Calculated properties

- pyrochlore yttrium hafnate in Fd-3m: r2SCAN meta-GGA ρ_calc 7.51 g/cm³, decomposition energy (negative if stable) 34 meV atom⁻¹, cohesion energy 7.55 eV per atom
- LaSb(100)/SrTl(100) interface: r²SCAN+rVV10 work of interfacial separation 0.997 J m⁻², minimum interfacial distance 2.91 angstrom, work function of LaSb minus that of SrTl -0.156 eV
- P6/mmm SrPd5(10-10) on R-3m KLaS2(0001): r²SCAN+rVV10 minimum interfacial distance 3.09 angstrom, interface dipole Δ 2.58 eV
- WSTe/InSe heterobilayer: r²SCAN+rVV10 with HSE06 band edges conduction band offset of WSTe with respect to InSe 1.02 eV
- TbMg(100) on top of CaGeN2(001): r²SCAN+rVV10 with HSE06 band edges (remark: this method failed a lab check: a barrier's change between two metals on one substrate; 4f levels left out) ΦBn 1.48 eV, ΦBp 2.53 eV
- GeSe/phosphorene heterobilayer: r²SCAN+rVV10 with HSE06 band edges (remark: this method failed a lab check: barrier for holes) valence band offset of phosphorene with respect to GeSe -0.347 eV
- a-HfO2–CrHf interface: r²SCAN with HSE06 band edges (remark: a learned potential made the glass; doubtful) ΦBp 4.37 eV
- P42/mnm TaO2(110) on P63/mmc Li3P(0001): r²SCAN+rVV10 minimum interfacial distance 1.94 angstrom, interface dipole Δ 2.09 eV
- Ag(110)/Ca2V2O7(001) interface: r²SCAN+rVV10 (remark: this method failed a lab check: work of separation) work of interfacial separation 0.666 J m⁻²
- Fm-3m AgBr(100) on Fm-3m NaBr(100): r²SCAN+rVV10 with HSE06 band edges valence band offset of AgBr with respect to NaBr 1.62 eV, conduction band offset of AgBr with respect to NaBr -1.78 eV
- TiGe2/ZnS(001) interface: r²SCAN with HSE06 band edges (remark: this method failed a lab check: a barrier's change between two contacts on one III–V crystal; this method failed a lab check: a barrier's change between two nitrides or other such compounds on Si or Ge) ΦBn 1.21 eV, ΦBp 2.15 eV
- ZrSi2O6 in C2/c, partner: Ru(0001), face: (1 1 -1): r2SCAN meta-GGA work of adhesion Wad on Ru(0001) (r2SCAN) 0.69 J m⁻², ratio of work of adhesion to work of cohesion for the interface with Ru(0001) (DFT-r2SCAN) 0.12, r²SCAN-calculated excess energy per unit area of the interface with Ru(0001) 3.12 J m⁻²